DFT results

decomposition of surface-bound NiI2 to surface-bound NiI and iodine adatom on Ni(111) / rev-vdW-DF2 (remark: this method missed its lab check; the saddle has no imaginary mode on a rigid slab) / activation barrier from the adsorbed reactant: 0.35 eV
reaction IrI(CO)3(g) + e⁻ → IrI(CO)2⁻(g) + CO(g) / PBE0-D3(BJ)//ωB97X-D3(BJ) (remark: not checked against measurements) / thermochemical threshold energy at 0 K: -0.54 eV
an adlayer of NH2 on Al/Rh-terminated RhAl(110), 1.01 nm² cell / RPBE//rev-vdW-DF2 (remark: not checked against measurements) / mean formation energy per adsorbate (1.0 per nm², against NH3(g) and H2(g)): -0.01 eV / mean formation energy per adsorbate (4.0 per nm², against NH3(g) and H2(g)): 0.08 eV / mean formation energy per adsorbate (5.9 per nm², against NH3(g) and H2(g)): 0.08 eV / mean formation energy per adsorbate (7.9 per nm², against NH3(g) and H2(g)): 0.13 eV / mean formation energy per adsorbate (8.9 per nm², against NH3(g) and H2(g)): 0.26 eV / mean formation energy per adsorbate (9.9 per nm², against NH3(g) and H2(g)): 0.38 eV
polar orthorhombic (Pca2_1) HfO2, Gd on 3.12% of cation sites, Sc on 3.12% of cation sites, compensating O vacancies on 1.56% of O sites, zero stress, single Hf30GdScO63 SQS, single domain, axis 1 ∥ long axis, axis 3 ∥ P (fluorite reference) / DFT-LDA (remark: not checked against measurements) / piezoelectric constant d33: -2.5 pm/V / piezoelectric constant d31: -1.1 pm/V / piezoelectric constant d32: -1.7 pm/V / piezoelectric constant d15: -1.3 pm/V / piezoelectric constant d24: 8.0 pm/V / piezoelectric constant d33,f of a clamped film (along c): -3.48 pm/V
O dangling bond (back-bonded to two Hf atoms) with added H near the amorphous HfO2/monolayer WSe2 interface, 1.4 Å into the a-HfO2 from interface 2 / r²SCAN+rVV10 (remark: one site in one model; a lower structure may be missing; not checked against measurements) / binding energy (positive if bound) relative to a free H atom (Fermi level at the VBM of monolayer WSe2): 3.95 eV / binding energy (positive if bound) relative to a free H atom (Fermi level at mid-gap of monolayer WSe2): 3.24 eV / binding energy (positive if bound) relative to a free H atom (Fermi level at the CBM of monolayer WSe2): 2.54 eV
acac adlayer/CoSi(100) (Co/Si termination), 1.17 nm² cell, acac: acetylacetonate / rev-vdW-DF2 / work function (0.9 per nm²): 4.27 eV / mean Bader charge per adsorbate (0.9 per nm²): -1.44 e / work function (1.7 per nm²): 3.96 eV / mean Bader charge per adsorbate (1.7 per nm²): -1.46 e / work function (2.6 per nm²): 3.50 eV / mean Bader charge per adsorbate (2.6 per nm²): -0.98 e
pseudomorphic Cu on the bare Ti-face of TiN(111) / RPBE (remark: the same calculation in r2SCAN+rVV10 missed its lab check on wetting; the slab's magnetism may be an artefact) / energy per atom to add monolayer 1 from the unstrained bulk metal (negative if it wets): -0.33 eV / energy per atom to add monolayer 2 from the unstrained bulk metal: 0.22 eV / energy per atom to add monolayer 3 from the unstrained bulk metal: 0.25 eV / change in surface energy from the first monolayer, against the bulk metal: -0.69 J/m² / binding energy per atom of the first monolayer against free atoms (positive if bound): 3.37 eV
pair of neutral F and Na atoms in vacuum, lowest-energy electronic state found / scalar-relativistic r²SCAN / energy of the next electron configuration found above the lowest (0.45 Å apart): 0.45 eV / energy of the next electron configuration found above the lowest (0.5 Å apart): 0.60 eV / energy of the next electron configuration found above the lowest (0.6 Å apart): 0.89 eV / energy of the next electron configuration found above the lowest (0.9 Å apart): 0.96 eV / energy of the next electron configuration found above the lowest (1 Å apart): 0.36 eV
amorphous HfO2 on amorphous Al2O3, O atom (bonded to 2 Al at 1.74 to 2.12 Å and 1 Hf at 1.99 Å; 0.5 Å into the amorphous Al2O3 from the interface) in a stack / HSE06 ΔSCF (remark: atoms' shifts narrowly missed their lab check; one small model of the interface; the band offset between the layers probably has the wrong sign) / core-level O 1s binding-energy shift (relative to the mean line inside the amorphous HfO2): 0.91 eV
beta-Si3N4 (space group P63/m), N_Si center, M_tot = 1 μ_B at q = 0, M_tot = 0 μ_B at q = -1, metastable state at q = -1 / HSE06 hybrid DFT (remark: such barriers missed their lab check, and real ones can be far lower) / classical capture barrier from the configuration-coordinate curves (hole capture at charge -1): 1.04 eV / Marcus capture barrier (hole capture at charge -1): 0.96 eV
gaseous SiH2Ph, name: dihydrido(phenyl)silicon / binary-encounter-Bethe (BEB) theory on Hartree-Fock orbitals with an ωB97M-V threshold (remark: not checked against measurements) / peak total electron-impact ionization cross section: 16.4 Å² / electron energy at the peak of the ionization cross section: 70 eV
cubic Mo (space group Im-3m), freestanding 1.78 nm (110) film, 8 layers of atoms, upper face decorated with ordered nitrogen adatoms (7.1 nm⁻²), J ∥ [1-1-1], T = 300 K / RPBE on rescaled r²SCAN geometries (remark: not checked against measurements) / ballistic conductance per width: 23.2 G₀/nm / ballistic conductance per cross-sectional area: 1.00 ×10¹⁵ S/m² / ratio to the bulk's ballistic conductance per area: 0.818 / ratio to the bulk's conductivity (at the same constant relaxation time): 0.608 / ratio to the clean film's ballistic conductance (along the same crystal direction): 0.758
process MoF6(g) + e⁻ → MoF5(g) + F⁺(g) + 2e⁻ / r²SCAN-D4//ωB97X-D3(BJ) (remark: not checked against measurements) / thermochemical threshold energy at 0 K: 21.69 eV
hexagonal HfI3 (space group P63/mcm), crystal structure from r2SCAN / r²SCAN + Boltzmann transport with a constant mean free path (remark: not checked against measurements; without dispersion, so weakly bound layers or chains may lie too far apart) / transverse orbital magnetoresistance Δρ/ρ (averaged over three axes, with field times mean free path at 100 T nm): 0.66 % / transverse orbital magnetoresistance Δρ/ρ (averaged over three axes, with field times mean free path at 1000 T nm): 36 % / longitudinal orbital magnetoresistance Δρ/ρ (averaged over three axes, with field times mean free path at 100 T nm): 0.081 % / longitudinal orbital magnetoresistance Δρ/ρ (averaged over three axes, with field times mean free path at 1000 T nm): 2.8 %
triclinic ordered Hf0.5Zr0.5O2 (space group P-1), Pb_Zr center, atomically ordered alloy / r2SCAN meta-GGA (remark: this charge state isn't settled) / distance from the Pb atom to its nearest neighbour, O (charge +2): 2.10 Å / displacement of the Pb atom from the lattice site (charge +2): 0.21 Å / distance from the Pb atom to its nearest neighbour, O (charge +1): 2.12 Å / displacement of the Pb atom from the lattice site (charge +1): 0.11 Å
Si in place of one Ni atom 2.1 Å below the Al/Ni-terminated NiAl(110) surface / RPBE on rescaled rev-vdW-DF2 geometries (remark: the same calculation in rev-vdW-DF2 missed its lab check on pure metals) / substitution energy (Si taken from solid Si, Ni returned to ferromagnetic solid Ni): 1.55 eV / segregation energy (from the like site 4.2 Å deep, negative if this site is favored): -0.51 eV
gas-phase dissociative electron attachment e⁻ + SnCl3(StBu) → SnCl2(StBu) + Cl⁻ / r²SCAN-D4//ωB97X-D3(BJ) (remark: not checked against measurements) / thermochemical threshold energy at 0 K: -0.06 eV
amorphous TiO2 surface bearing 4.1 OH groups per nm², full inhibitor layer of acetic acid (bound by AcOH + OH* → C2H3O2* + H2O), in-plane cell area 1.46 nm², areal density of 4.1 molecules/nm² / r²SCAN+rVV10 (remark: one patch of a glass that a learned potential made) / mean length of the O-Ti bonds to the surface: 2.13 Å / mean length of the C-Ti bonds to the surface: 2.53 Å / mean Bader charge of a molecule's largest adsorbed fragment: -0.65 e / change in the cell's dipole moment from the uninhibited surface (positive if its positive end points outward): 0.80 e Å
HfCl4 adsorbate on Si(111) with a complete Si–H termination layer, molecularly adsorbed at 0.87 per nm² / RPBE-D3//r²SCAN+rVV10 (remark: not checked against measurements) / adsorption energy (negative if bound): -0.38 eV
one Ru adatom on freestanding perfect 1H-WSe2 monolayer with the in-plane lattice expanded by 4% biaxially / RPBE on r²SCAN+rVV10 geometries (remark: not checked against measurements) / barrier to pass through the sheet from its deepest site: 0.98 eV
*Al(CH3O)Cl2 → *Al(CH3O)Cl + *Cl on Al3Ta(110) (Al-terminated) / harmonic transition-state theory on optB88-vdW//rev-vdW-DF2 (remark: the same calculation in rev-vdW-DF2 missed its lab check on barriers) / log10 of the forward rate constant in s⁻¹ (200 °C): 7.1 / log10 of the forward rate constant in s⁻¹ (300 °C): 8.1 / log10 of the forward rate constant in s⁻¹ (400 °C): 8.9 / log10 of the backward rate constant in s⁻¹ (300 °C, per site at unit coverages): 13.0 / log10 of the reaction probability per collision from the gas (300 °C): 0.0
Mg/Ti co-substituted wurtzite AlN with cation-site fractions of 16.7% Mg and 16.7% Ti, (0001) layer biaxially strained by -3%, one Al32Mg8Ti8N48 quasirandom cell, no configurational averaging / DFT-LDA (remark: the same calculation in r2SCAN+rVV10 missed its lab check) / optical permittivity perpendicular to c: 5.33 / optical permittivity along c: 5.68
GaAs, As vacancy, q = +3, n_def = 1 × 10²⁰ cm⁻³, no scattering by free carriers / HSE06 (partly with r²SCAN force constants) + T-matrix and Boltzmann transport (remark: the same calculation in r2SCAN missed its lab check on dopants that give free carriers; the defect's scattering is probably a little low; a lower structure may have been missed; this charge state may not be the stable one) / lattice thermal conductivity at 300 K (free paths limited by boundaries to 20 nm): 4.58 W/(m K) / lattice thermal conductivity at 300 K (free paths limited by boundaries to 100 nm): 7.59 W/(m K) / lattice thermal conductivity at 300 K (free paths limited by boundaries to 1000 nm): 11.4 W/(m K)
amorphous InGaZnO4 generated with a cooling rate of 3 K/ps, Zn atom (bonded to 4 O; to 5 O without the defect; 2.53 Å from the defect) at an O vacancy holding two H (charge +2; as one H on metal and a hydroxyl; the missing O was bonded to 1 In, 1 Ga and 1 Zn; nearest metals In at 2.0 Å, Ga at 2.0 Å, Zn at 2.5 Å, Zn at 2.9 Å and Ga at 2.9 Å) / r2SCAN meta-GGA (remark: not checked against measurements; a learned potential made the glass; without the cell's charged background, about 0.2 eV higher per unit of positive charge; with the core hole its sign may differ) / initial-state Zn 1s binding-energy shift (relative to its element's mean in the defect-free film): 0.12 eV / initial-state Zn 1s binding-energy shift (relative to the same atom without the defect): 0.21 eV
amorphous Al2O3 with 7.2 OH per nm², reaction O-H* + TiCl4 → O-TiCl3* + HCl, 1.11 nm² cell, gas at 10 Pa / transition-state theory on r²SCAN+rVV10 (remark: this method missed its lab check on sticking probabilities; one patch of a glass that a learned potential made; other bonds change too; the slab has a lower form; with estimated vibrations) / log10 of the net rate per site in s⁻¹, ignoring competing reactions (150 °C): 4.3 / log10 of the net rate per site in s⁻¹, ignoring competing reactions (250 °C): 4.2 / log10 of the net rate per site in s⁻¹, ignoring competing reactions (350 °C): 4.2 / log10 of the net rate per site in s⁻¹, ignoring competing reactions (450 °C): 4.1
gaseous TaCl3(NMe2)⁺, singlet, cation of: trichloro(dimethylamido)tantalum / ωB97X-D3(BJ) / Hirshfeld charge on the Ta atom: 0.75 e / least positive Hirshfeld charge on one Cl atom: -0.02 e / most positive Hirshfeld charge on one Cl atom: 0.02 e / Hirshfeld charge on the dimethylamido ligand: 0.26 e
hexagonal Ag5Sr (space group P6/mmm), (0001) single crystal, transport along [11-20], fully diffuse surface scattering (p = 0) / r²SCAN + a Boltzmann size-effect model (remark: not checked against measurements; its bulk resistivity comes from a calculation that missed its lab check) / thin-film resistivity at 295 K (5 nm thick): 21.8 μΩ cm / thin-film resistivity at 295 K (10 nm thick): 16.5 μΩ cm / thin-film resistivity at 295 K (20 nm thick): 13.4 μΩ cm
additional molybdenum atom in the amorphous Ga2O3 matrix, charge +3 e, most stable site in each amorphous cell, cell-averaged / r2SCAN meta-GGA (remark: this method missed its lab check; a learned potential made the glass) / distance from Mo to its nearest atom: 2.04 Å
amorphous In-Ga-Zn oxide (In:Ga:Zn = 1:2:1), O atom (bonded to 3 Ga at 1.85 to 2.01 Å), defect-free, quenched sample 3 / HSE06 on r²SCAN geometries (remark: such values missed their lab check; a learned potential made the glass) / quadrupole coupling C_Q of ¹⁷O: 5.68 MHz
C (space group Fd-3m), cleavage through a sheet of interstitial H in the (111) plane, 18.24 H per nm² or 1 per primitive cell of the plane, neutral cell, cut between atomic planes 1.54 Å apart / r2SCAN meta-GGA (remark: the electronic state may change as the cut opens; the guests by themselves already part the crystal) / rigid separation energy (at a rigid opening of 0.25 Å): 0.004 J/m² / rigid separation energy (at a rigid opening of 0.45 Å): 0.016 J/m² / rigid separation energy (at a rigid opening of 0.65 Å): 0.030 J/m² / rigid separation energy (at a rigid opening of 0.9 Å): 0.047 J/m² / rigid separation energy (at a rigid opening of 1.4 Å): 0.074 J/m² / rigid separation energy (at a rigid opening of 2.2 Å): 0.099 J/m²
one additional B atom incorporated in an amorphous MoN matrix, in one cell, at the most stable site, with nearby atoms N 1.46, N 1.50, Mo 2.30, Mo 2.41, Mo 2.48, Mo 2.51, Mo 2.56, Mo 2.61 Å away, without zero-point energy / RPBE on rescaled r²SCAN geometries (remark: not checked against measurements; a learned potential made the glass) / solution energy at the most stable site (per atom, from α-rhombohedral B): -1.01 eV
gas-phase oxidative addition Ru(PhEt) + H2 → RuH2(PhEt), PhEt: ethylbenzene / PW6B95-D3(BJ)//ωB97X-D3(BJ) (ωB97X-V for some structures) (remark: the same calculation in ωB97M-V missed its lab check on transition metals' reaction enthalpies) / reaction enthalpy at 298 K: -126.6 kJ/mol